Within PET-OMat-S (machine-learned potential), CuPtSc (space group I4mm) is found to have a min. optical phonon freq. at Γ (imag. as negative) of 113.8 cm^-1. Within PET-MAD-S 1.6+D3(BJ) (machine-learned potential), zinc aluminum selenide (space group I-42m) (ε_biax = -1% in the (110) plane) is found to have a min. optical phonon freq. at Γ (imag. as negative) of 91.33 cm^-1. gamma′-Ni3Ti was studied in AM05, where its min. optical phonon freq. at Γ (imag. as negative) equals 206.9 cm^-1. AuTi2 (space group I4/mmm) was studied in r²SCAN, where its min. optical phonon freq. at Γ (imag. as negative) equals 120.5 cm^-1. HfSnTi2 (space group Pmmm) was studied in GAM, where its min. optical phonon freq. at Γ (imag. as negative) equals 114.8 cm^-1. Within GGA-PBEsol, TiZn2Ga (space group P4/mmm) (on the lattice of VZn2Ga) is found to have a min. optical phonon freq. at Γ (imag. as negative) of 164.8 cm^-1, a phonon-limited basal-plane resistivity at 300 K of 7.652 uOhm cm, a c-axis ρe-ph at 300 K of 10.22 uOhm cm, a λ of 0.152 and a 300 K electron mean free path of 17.96 nm. ZnZr5 (space group P-62m) ([1-100]–[11-20] shear strain: +2.25%) was studied in GGA-PBEsol, where its min. optical phonon freq. at Γ (imag. as negative) equals 66.33 cm^-1. BaPt4Zn (space group F-43m) was studied in HSE, where its min. optical phonon freq. at Γ (imag. as negative) equals 29.40 cm^-1. Within EAM (force field), CoPt2Cu (space group Pmmm) is found to have a min. optical phonon freq. at Γ (imag. as negative) of 71.42 cm^-1. Within PET-OMat-S (machine-learned potential), TiAg2In (space group P2/m) is found to have a min. optical phonon freq. at Γ (imag. as negative) of -32.92 cm^-1. CaS4Sr3 (space group Cmmm) was studied in HSE, where its min. optical phonon freq. at Γ (imag. as negative) equals 90.67 cm^-1. Ag2CdZrS4 (space group I-42m) was studied in r²SCAN, where its min. optical phonon freq. at Γ (imag. as negative) equals 36.86 cm^-1.